Simulation summary

compound & space group & case & functional & remark & result \\
\hline
CoB & No. 63 & - & PBEsol+DMFT & - & largest lasting moment of a d shell in the paramagnet 0.111 μB; largest instantaneous moment of a d shell 1.411 μB; mass enhancement of the quasiparticles 1.314 \\
NiBiF5 & C2/c & - & PBEsol+DMFT & not the ground state & largest lasting moment of a d shell in the paramagnet 1.927 μB; largest instantaneous moment of a d shell 1.946 μB \\
Mn$_{6}$Sn$_{2}$CN & No. 12 & - & PBEsol+DMFT & - & largest lasting moment of a d shell in the paramagnet 2.784 μB; largest instantaneous moment of a d shell 3.139 μB \\
CrIr$_{2}$ & No. 63 & - & PBEsol+DMFT & - & largest lasting moment of a d shell in the paramagnet 0.226 μB; largest instantaneous moment of a d shell 2.049 μB; mass enhancement of the quasiparticles 1.154 \\
ZrTi$_{4}$Co(110) surface & No. 123 & 6.3 Å film & PBEsol+DMFT & - & largest lasting moment of a d shell in the paramagnet 0.397 μB; largest instantaneous moment of a d shell 1.731 μB; mass enhancement of the quasiparticles 1.243 \\
Ru3Al2B2 & Cmmm & (100) surface, 6.0 Å film & PBEsol+DMFT & - & largest lasting moment of a d shell in the paramagnet 0.263 μB; largest instantaneous moment of a d shell 1.495 μB; mass enhancement of the quasiparticles 1.221 \\
InNbO4 & Pnc2 & Si substituting for In, 1 in 4 & PBEsol+DMFT & - & largest lasting moment of a d shell in the paramagnet 0.839 μB; largest instantaneous moment of a d shell 1.504 μB \\
VMnIrNi & No. 47 & - & PBEsol+DMFT & - & largest lasting moment of a d shell in the paramagnet 2.257 μB; largest instantaneous moment of a d shell 2.879 μB \\
MnFe$_{2}$ZnN & No. 123 & - & PBEsol+DMFT & - & largest lasting moment of a d shell in the paramagnet 2.988 μB; largest instantaneous moment of a d shell 3.276 μB \\
ZnIn2S2Se2 & P1 & Cu substituting for Zn, 1 in 5 & PBEsol+DMFT & - & largest lasting moment of a d shell in the paramagnet 0.011 μB; largest instantaneous moment of a d shell 0.222 μB \\
BaRuO$_{3}$ & No. 186 & - & PBEsol+DMFT & - & largest lasting moment of a d shell in the paramagnet 0.813 μB; largest instantaneous moment of a d shell 1.676 μB; mass enhancement of the quasiparticles 1.960 \\
MgIrRhAl & No. 216 & - & PBEsol+DMFT & - & largest lasting moment of a d shell in the paramagnet 0.031 μB; largest instantaneous moment of a d shell 1.076 μB; mass enhancement of the quasiparticles 1.039 \\
Co$_{4}$Ni & - & (110) surface slab, about 8 Å thick ({210} on the underlying cubic axes), with Ru for the outermost Co & PBEsol+DMFT & - & largest lasting moment of a d shell in the paramagnet 0.793 μB; largest instantaneous moment of a d shell 1.718 μB; mass enhancement of the quasiparticles 2.003 \\
K3NiO2 & P41212 & - & PBEsol+DMFT & - & largest lasting moment of a d shell in the paramagnet 1.036 μB; largest instantaneous moment of a d shell 1.187 μB \\
MnI$_{4}$ & No. 2 & - & PBEsol+DMFT & - & largest lasting moment of a d shell in the paramagnet 3.733 μB; largest instantaneous moment of a d shell 3.907 μB \\
Ca7CuPt2O12 & C2 & H substituting for O (site 3 of 6), 1 in 24 & PBEsol+DMFT & - & largest lasting moment of a d shell in the paramagnet 0.878 μB; largest instantaneous moment of a d shell 0.956 μB \\